Within r²SCAN, tetragonal BaRhCoAs2 [I-4m2] is found to have a density of states within about 0.2 eV of the Fermi energy of 0.767 states/eV per atom. Within DFT-LDA, tetragonal WPt2Cu [P4/mmm] is found to have a density of states within about 0.2 eV of the Fermi energy of 0.448 states/eV per atom and a mean magnitude of the group velocity on the Fermi surface of 5.624 10⁵ m/s. Within DFT-LDA, trigonal Ga3AlAsSb3 [P3m1] (-3% strain along [11-20], no Poisson relaxation) is found to have a density of states within about 0.2 eV of the Fermi energy of 0.035 states/eV per atom, a strain energy per atom of 8.363 meV/atom and a uniaxial stress (+ tensile, − compressive) of -3.496 GPa. Within r²SCAN, tetragonal Mo2Ga [I4/mmm] is found to have a density of states within about 0.2 eV of the Fermi energy of 0.800 states/eV per atom, a mean magnitude of the group velocity on the Fermi surface of 3.623 10⁵ m/s, an orientationally averaged unscreened plasma frequency of 5.108 eV, a ħω_p,ab of 4.857 eV, an intraband plasma frequency ω_p (E ∥ c) of 5.574 eV and an orientation-averaged ρλ product of 9.276 10⁻¹⁶ Ω m².